Computed values

Calculations on LiHg2AlSe4 in I-4, No. 82 with AM05 yield a formation energy of -0.6 eV/atom.
With RPA@r2SCAN, we obtain for CdI2-type SnSe2 a formation energy of -0.4 eV/atom. Measurements on it find a formation enthalpy of -125 kJ/mol (298 K).
With DFT-HSE06, we obtain for CaNbB4 in P6/mmm a formation energy of -0.6 eV/atom.
With r2SCAN+D3(BJ), we obtain for BiAsSe in Pnma, No. 62 (remark: doubtful: it includes the strain energy of another functional's geometry) a formation energy of -0.2 eV/atom.
With DFT-r2SCAN, we obtain for RuPtPdCu in F-43m, No. 216 a formation energy of 0.2 eV/atom.
With PET-OMAD-S (machine-learned potential), we obtain for TaMoRuIr5 in Pmm2, No. 25 a formation energy of -0.4 eV/atom.
Calculations on C12H12Cl4N2Pd in P-1, No. 2 with HSE06+D3(BJ) (remark: doubtful: it includes the strain energy of another functional's geometry) yield a formation energy of -0.2 eV/atom.
Calculations on VCu7 in Fm-3m, No. 225 with MACE-MPA-0 (machine-learned potential) yield a formation energy of 0.1 eV/atom.
With PET-OMAD-S (machine-learned potential), we obtain for Mg4Ag4Bi3Sb in I4mm, No. 107 a formation energy of -0.2 eV/atom.
With MACE-MPA-0 (machine-learned potential), we obtain for ScHfZrTi5 in Amm2, No. 38 a formation energy of 0.0 eV/atom.
With RPA@r2SCAN, we obtain for Sc5Ga3N8 in C222, No. 21 a formation energy of -1.3 eV/atom.
With DFT-r2SCAN, we obtain for MgV2S4 in Fd-3m, No. 227 a formation energy of -1.3 eV/atom.
With DFT-r2SCAN, we obtain for Zr4Ga2S in C2/m a formation energy of -1.0 eV/atom.
With DFT-PBEsol, we obtain for Cu4CdHgBr8 in Amm2, No. 38 a formation energy of -0.5 eV/atom.
Calculations on Ag2SbGaSe4 in Aem2, No. 39 with r2SCAN+D4 (remark: doubtful: it includes the strain energy of another functional's geometry) yield a formation energy of -0.2 eV/atom.
Calculations on Nb6NiGa in Pm-3, No. 200 with DFT-r2SCAN yield a formation energy of -0.1 eV/atom.